Computed values

According to PBE, the neutral Cu_{Al} defect (next to 3 Ag and 9 Al) in Al3CuAg2 (space group P3m1, trigonal) (relative to the pure elements, supercell of 24 atoms) has a formation energy of 0.09 eV.